Computed values

formula & space group & case & functional & result \\
\hline
La2HfO5 & Pnma & - & DFT (r2SCAN) & lattice thermal conductivity along a at 300 K by the Boltzmann equation in r2SCAN 1.41 W/(m K); lattice thermal conductivity along b at 300 K by the Boltzmann equation in r2SCAN 2.22 W/(m K); lattice thermal conductivity along c at 300 K by the Boltzmann equation in r2SCAN 1.75 W/(m K); free path beyond which half of the heat is carried at 300 K by the Boltzmann equation in r2SCAN 11.4 nm; mean lattice thermal conductivity with one isotope of each element at 300 K by the Boltzmann equation in r2SCAN 1.80 W/(m K); share of the heat-carrying phonons' scattering that is by four-phonon collisions at 300 K by the Boltzmann equation in r2SCAN 17.7 % \\
Zn₂InPN₄ & Pmn2₁ & - & hybrid DFT (HSE06) & volume 11.5 Å³ per atom \\
Sr-Ag-Al compound Sr₂Ag₅Al₅ & Pmmm & - & PBEsol with the coupling to phonons & Sommerfeld coefficient γ 15.64 mJ/(mol K²) \\
TiCo5 & Cmmm & - & r2SCAN+DMFT at 600 K with a fixed double counting & resistivity's change with a tenth of the assumed scattering rate 58 % \\
strontium rhodium boride (Sr₅Rh₁₄B₁₀) & Fmmm & (115) surface & DFT (r2SCAN) & work function 3.11 eV \\
yttrium scandium oxide (YSc₃O₆) & Ia3̄ & - & the Bethe-Salpeter equation (on r2SCAN's bands) & binding energy of the lowest singlet exciton by the Bethe-Salpeter equation 0.577 eV; separation of the lowest singlet from the first that isn't dark 201 meV; height of the lowest singlet exciton above the lowest triplet 29.3 meV \\
copper magnesium aluminum selenide (CuMg₂AlSe₄) & I4̄2m & - & Boltzmann equation in r2SCAN & share of the lattice thermal conductivity that is tunnelling between modes at 300 K by the Boltzmann equation in r2SCAN 2.42 %; ratio of the best direction's lattice thermal conductivity to the worst's at 300 K by the Boltzmann equation in r2SCAN 1.04; lattice thermal conductivity in r2SCAN at 300 K in the worst direction 5.42 W/(m K); mean width of the phonons, as a share of their frequency, at 300 K by the Boltzmann equation in r2SCAN 1.82 %; mean lattice thermal conductivity at 300 K by the Boltzmann equation in r2SCAN 5.49 W/(m K) \\
rubidium sodium scandium chloride (RbNa₂ScCl₆) & C2 & - & hybrid DFT (HSE06) & calculated band gap 5.85 eV \\
Cd2GeTe4 & I-4 & - & r2SCAN+rVV10 & lattice thermal conductivity in its best direction at 300 K by the Boltzmann equation in r2SCAN 3.15 W/(m K) \\
mercury cadmium telluride (HgCd₄Te₅) & R3m & (112̄3) surface & DFT (r2SCAN) & surface energy 0.29 J/m² \\
La8Ge5Te & I-4 & - & DFT (r2SCAN) & volume 30.0 Å³ per atom \\
Sc-Pt-In compound Sc₃Pt₄In & Pmma & (110) surface & DFT (r2SCAN) & surface energy 1.36 J/m² \\